{"compound": "Tc + W system (two neutral atoms in free space)", "system": "lowest electronic state located, positive if the negative end points away from W", "method": "scalar-relativistic r²SCAN", "electric dipole moment at an internuclear distance of 1.4 Å [D]": -0.43, "electric dipole moment at an internuclear distance of 1.5 Å [D]": -0.06, "electric dipole moment at an internuclear distance of 1.6 Å [D]": 0.03, "electric dipole moment at an internuclear distance of 1.8 Å [D]": -0.18, "electric dipole moment at an internuclear distance of 2 Å [D]": -0.08}
{"compound": "Na + Xe system (two neutral atoms in free space)", "system": "lowest electronic state located, positive if the negative end points away from Xe", "method": "scalar-relativistic r²SCAN", "electric dipole moment at an internuclear distance of 2 Å [D]": 3.45, "electric dipole moment at an internuclear distance of 2.2 Å [D]": 3.55, "electric dipole moment at an internuclear distance of 2.4 Å [D]": 3.49, "electric dipole moment at an internuclear distance of 2.6 Å [D]": 3.28, "electric dipole moment at an internuclear distance of 2.8 Å [D]": 2.94, "electric dipole moment at an internuclear distance of 3 Å [D]": 2.54}
{"compound": "gaseous ReO3(OMe)", "system": "name: methoxotrioxorhenium", "method": "ωB97M-V without VV10//ωB97X-D3(BJ)", "μ_tot [D]": 3.96}
{"compound": "Br + Pt system (two neutral atoms in free space)", "system": "lowest electronic state located, positive if the negative end points away from Pt", "method": "scalar-relativistic r²SCAN", "electric dipole moment at an internuclear distance of 0.8 Å [D]": -0.85, "electric dipole moment at an internuclear distance of 0.9 Å [D]": -1.13, "electric dipole moment at an internuclear distance of 1 Å [D]": -0.32, "electric dipole moment at an internuclear distance of 1.1 Å [D]": -0.32, "electric dipole moment at an internuclear distance of 1.2 Å [D]": 0.26, "electric dipole moment at an internuclear distance of 1.3 Å [D]": 0.61}
{"compound": "gaseous LaS", "system": "name: lanthanum monosulfide", "method": "ωB97M-V without VV10//ωB97X-D3(BJ)", "μ_tot [D]": 6.09}
{"compound": "gaseous AsMe2(NiPr2)", "method": "PBE0-D3(BJ)", "molecular dipole [D]": 0.94, "HOMO level [eV]": -5.83, "calculated HOMO-LUMO energy gap [eV]": 5.63, "ZPE correction to the electronic energy [kJ/mol]": 705.9, "S° at T = 298 K [J/(mol K)]": 500, "strongest infrared absorption peak, harmonic wavenumber [cm^-1]": 3119}
{"compound": "gaseous Ir(EtCp)(cod)", "system": "cod: 1,5-cyclooctadiene", "method": "PBE0-D3(BJ)", "molecular dipole [D]": 1.25, "HOMO level [eV]": -5.56, "calculated HOMO-LUMO energy gap [eV]": 5.35, "ZPE correction to the electronic energy [kJ/mol]": 851.4, "S° at T = 298 K [J/(mol K)]": 506, "strongest infrared absorption peak, harmonic wavenumber [cm^-1]": 3008}
{"compound": "gaseous [AlH2Me]2", "method": "PBE0-D3(BJ)", "molecular dipole [D]": 0.01, "HOMO level [eV]": -8.07, "calculated HOMO-LUMO energy gap [eV]": 7.52, "ZPE correction to the electronic energy [kJ/mol]": 267.2, "S° at T = 298 K [J/(mol K)]": 366, "strongest infrared absorption peak, harmonic wavenumber [cm^-1]": 1462}
{"compound": "gaseous Ir(SiH3)2Cl(CO)2", "method": "ωB97X-D3(BJ)", "μ_tot [D]": 2.38}
{"compound": "gaseous FeF3", "system": "name: iron trifluoride", "method": "ωB97M-V without VV10//ωB97X-D3(BJ)", "μ_tot [D]": 0.01}
{"compound": "gaseous Sb(OMe)3", "system": "name: trimethoxoantimony", "method": "ωB97M-V without VV10//ωB97X-D3(BJ)", "μ_tot [D]": 1.24}
{"compound": "gaseous Ti(N(CH3)2)3Cl", "method": "ωB97X-D3(BJ)", "μ_tot [D]": 3.66}
{"compound": "gaseous SiF3(OH)", "system": "name: trifluoro(hydroxy)silane", "method": "ωB97M-V without VV10//ωB97X-D3(BJ)", "μ_tot [D]": 2.12}
{"compound": "As + Te system (two neutral atoms in free space)", "system": "lowest electronic state located, positive if the negative end points away from Te", "method": "scalar-relativistic r²SCAN", "electric dipole moment at an internuclear distance of 0.3 Å [D]": -3.01, "electric dipole moment at an internuclear distance of 0.35 Å [D]": -0.91, "electric dipole moment at an internuclear distance of 0.45 Å [D]": -0.81, "electric dipole moment at an internuclear distance of 0.5 Å [D]": -3.12, "electric dipole moment at an internuclear distance of 0.6 Å [D]": -0.79, "electric dipole moment at an internuclear distance of 0.7 Å [D]": -0.58}
{"compound": "S + La system (two neutral atoms in free space)", "system": "lowest electronic state located, positive if the negative end points away from La", "method": "scalar-relativistic r²SCAN", "electric dipole moment at an internuclear distance of 0.25 Å [D]": 0.56, "electric dipole moment at an internuclear distance of 0.3 Å [D]": 1.25, "electric dipole moment at an internuclear distance of 0.35 Å [D]": -5.02, "electric dipole moment at an internuclear distance of 0.4 Å [D]": -3.16, "electric dipole moment at an internuclear distance of 0.45 Å [D]": -4.37, "electric dipole moment at an internuclear distance of 0.5 Å [D]": -3.31}
{"compound": "gaseous SeCl(NHMe)", "method": "PBE0-D3(BJ)", "molecular dipole [D]": 2.63, "HOMO level [eV]": -6.65, "calculated HOMO-LUMO energy gap [eV]": 4.90, "ZPE correction to the electronic energy [kJ/mol]": 147.4, "S° at T = 298 K [J/(mol K)]": 334, "strongest infrared absorption peak, harmonic wavenumber [cm^-1]": 586}